1. IrCl(CO)3·(CH3)2NNH2 adduct preceding gas-phase protolysis to Ir(CH3N(CH3)NH)(CO)3 and HCl, calculated as a singlet: ωB97X-D3(BJ) interatomic distance R(Ir-Cl) for the bond cleaved during the reaction 2.38 Å, bond order (Mayer) of the Ir–Cl bond broken on going from reactants to products 0.66, interatomic distance R(H-N) for the bond cleaved during the reaction 1.02 Å, bond order (Mayer) of the H–N bond broken on going from reactants to products 0.97, d(Ir–N) for the bond formed by the reaction 2.43 Å, iridium-nitrogen bond order from Mayer analysis for the bond that the reaction forms 0.12